First-principles data

formula	system	functional	remark	result
single silicon vacancy near the boundary between SiO<sub>2</sub> and (001) Si<sub>0.75</sub>Ge<sub>0.25</sub> epitaxially strained to Si	8.9 Å into the Si0.75Ge0.25 from interface 2, at a site bonded to 1 Ge + 3 Si, Fermi level at the VBM of Si0.75Ge0.25, against Si	HISS	one site in one model; a nearby site is lower; a lower state of another sort isn't counted; not converged with the cell's size; not checked against measurements	formation energy, charge state -1 5.04 eV; formation energy, charge state -2 5.95 eV
thermal ALD growth of RuSi by alternating exposure of Ru/Si-terminated CsCl-type RuSi(110) to RuH<sub>2</sub>(PF<sub>3</sub>)<sub>4</sub> and then SiH<sub>4</sub>	doses: 10 Pa for 2 s then 100 Pa for 10 s, with 5 s purges	a mean-field microkinetic model on rev-vdW-DF2 (worse than guessing on published processes)	this model missed its lab check; growth from the precursor alone may be false; self-limited growth, off the film's composition; the precursor alone deposits more if its residues can form a compound; growth that counts as self-limited may still rise with the dose	net Ru deposition per ALD cycle at 300 °C 3.0 atoms/nm²; net Si deposition per ALD cycle at 300 °C 4.5 atoms/nm²; net Ru deposition per ALD cycle at 400 °C 3.6 atoms/nm²; net Si deposition per ALD cycle at 400 °C 5.5 atoms/nm²
1H-MoS<sub>2</sub> monolayer, free-standing, with one top-side S point vacancy and one Nb atom	-	rev-vdW-DF2 on r²SCAN+rVV10 geometries	not checked against measurements; from below, a trap on the path costs more to leave	penetration barrier from above, relative to the landing site 4.18 eV; ΔE‡ for upward passage through the sheet, relative to the landing site on the lower face 1.47 eV
transition state 1 in the aqueous-phase Si–O scission of the SiO<sub>2</sub> model cluster Si(OSiH<sub>3</sub>)(OH)<sub>2</sub>-OSiH<sub>3</sub> by H<sub>2</sub>SO<sub>4</sub>	3 further explicit waters, etchant at 1 mol/L, its parts already together, associative path; at this point: Si-O forms and 2 H transfers	B3LYP-D4/C-PCM	-	Si–O_LG distance (LG: leaving group) 1.745 angstrom; absolute value of the imaginary frequency 585 cm⁻¹; Si-O distance (forming bond) 2.016 angstrom; angle of the bond being formed to the leaving-group bond 177 °